formula & symmetry & system & method & remark & average volume per atom [Å³/atom] \\
\hline
chalcopyrite CdGeAs2 & I-42d & - & HSE & - & 25 \\
In$_4$TeS$_3$ & Pm & - & PET-MAD-S 1.6 (machine-learned potential) & - & 27 \\
Pd$_5$Mo & P$\bar{6}$2m & - & GGA-PBEsol & - & 15 \\
Y2ScInN4 & Cmmm & at 4 GPa & r²SCAN & - & 13 \\
Ti$_2$ZrS$_5$Se & P3m1 & - & vdW-DF3-opt2 & - & 20 \\
ZrBaSb$_2$O$_8$ & P$\bar{3}$m1 & - & PBEsol0 & - & 17 \\
GeBiTe$_2$Se & C2 & +0.5% biaxial strain parallel to (001) & r2SCAN+D3(BJ) & - & 33 \\
BaTa$_2$O$_6$ (barium metatantalate) & P$\bar{3}$1m & +3% biaxial strain parallel to (11$\bar{2}$0) & GGA-PBEsol & - & 16 \\
NbPdGe & I4mm & - & SevenNet-l3i5 (machine-learned potential) & doubtful: it relaxed to a cell whose proportions differ from the given one's by over 8% & 16 \\
Sn$_2$NaCsO$_3$ & C2 & - & GGA-PBEsol & - & 24 \\
Al$_2$CoY & Cmcm & - & r²SCAN & - & 18 \\
Sc$_2$MgC & R$\bar{3}$m & - & GGA-PBEsol & - & 19 \\
MoW$_3$ & Pm$\bar{3}$n & - & OFR2 & - & 16 \\
Al$_5$PdTi & P4/mmm & - & SG4 & - & 16 \\
InCsBr$_3$ & Imm2 & -4.5% biaxial strain parallel to (001) & GGA-PBEsol & - & 41 \\
AgCuSb & P4/nmm & - & GGA-PBEsol & - & 18 \\
In$_2$Ir$_2$Sr & I4/mmm & - & r²SCAN & - & 23 \\
CsMg$_{4}$PAs$_{2}$ & P4/mmm & - & vdW-DF3-opt1 & - & 26 \\
3R-MoSe2 & R3m & -0.8% uniaxial strain along [0001] & GFN1-xTB (tight binding) & doubtful: it relaxed to a cell whose proportions differ from the given one's by over 8% & 20 \\
V5Ge & Cmmm & at 10 GPa & DFT-LDA & - & 12 \\
Sr2Hf3O8 & C2/m & at 3 GPa & r²SCAN & - & 15 \\
Sn$_2$Pb$_2$SSe$_3$ & Pmm2 & under uniaxial strain of -0.75% in the [010] direction & r²SCAN & - & 28 \\
Al$_5$Ga$_2$As$_5$Sb$_2$ & R3m & - & PET-OMat-S (machine-learned potential) & - & 25 \\
NbRuPtPd & Pmmm & - & PET-MAD-S 1.6 (machine-learned potential) & - & 15 \\